Sc3Fe8Ga (Cm), Co substituting for Fe (site 1 of 4), 1 in 24 | r2SCAN+rVV10 | electronic density of states near the Fermi level (within about 0.4 eV) 0.696 states/eV per atom | degree of spin polarisation around E_F -35.89 % | total spin moment m_s of the cell 47.19 μ_B | highest spin moment of any atom 2.567 μ_B
Au2InBi (P-6m2, #187) | r²SCAN | density ρ 12.38 g cm⁻³ | mean nearest-neighbour distance 2.833 Å | mean nearest-neighbour (NN) distance of bismuth for a coordination number of 6 2.944 Å | mean nearest-neighbour (NN) distance of indium for a coordination number of 6 2.913 Å
Sc2CoSnO6 (R3, #146), neutral vacant O site (site 2 of 2), 40-atom supercell | r²SCAN | total spin moment m_s of the cell 12 μ_B | highest spin moment of any atom 2.627 μ_B
rhombohedral beta-CuCNS, Mn on the Cu site, 1 out of 8 | PET-OMat-S (machine-learned potential) | substitutional energy -0.01 eV
Mo2RuAl5 (P4/mmm), neutral Al vacancy (next to 8 Al and 4 Mo), 32-atom cell | GGA-PBEsol | electronic density of states near the Fermi level (within about 0.4 eV) 0.739 states/eV per atom
Ni3Au2CuSn6 (P-31m, #162), (10-10) face, thickness t = 6.1 Å | GGA-PBEsol | E_surf 1.09 J/m²
BeAg2SnSe4 (I-42m), Pb substituting for Sn, 1 in 4 | LDA | calculated ε(lowest unoccupied) − ε(highest occupied) 0.000 eV
FePd2Cu (I4/mmm, #139) | PBEsol+SOC | net magnetization 0.94 μB/atom